{"formula": "VCo₃Ni₃", "sg": "P6₃/m", "xc": "r²SCAN+rVV10", "remark": "doubtful", "net moment [μB per atom]": 0.8}
{"formula": "FePb", "sg": "P6/mmm", "xc": "WC", "net moment [μB per atom]": 1.1}